When TaW2N3 (tantalum tungsten nitride) (Amm2, No. 38) ((100) plane strained biaxially by -1.5%) is calculated with DFT-PBEsol, the DOS within ~0.2 eV of EF is 0.424 states/eV per atom, the strain energy is 11.36 meV atom⁻¹ and the half-trace of the in-plane stress tensor (compression negative) is -12.11 GPa.

We ran DFT-PBE on intermetallic RhPd (P4/mmm, No. 123) (-3.6% uniaxial deformation along [110]) and found that its DOS within ~0.2 eV of EF is 1.965 states/eV per atom, its mean Fermi speed is 3.257 10⁵ m/s, its strain energy is 11.06 meV atom⁻¹ and its longitudinal stress in uniaxial tension (+) or compression (−) is -6.044 GPa.

When RuCoPdSi6 (ruthenium cobalt palladium silicide) (I4mm, No. 107) is calculated with DFT-PBEsol, the DOS within ~0.2 eV of EF is 0.412 states/eV per atom.

When ordered NbS1.5Se0.5 (P3m1, No. 156) is calculated with PBE+D3(BJ), the DOS within ~0.2 eV of EF is 0.883 states/eV per atom.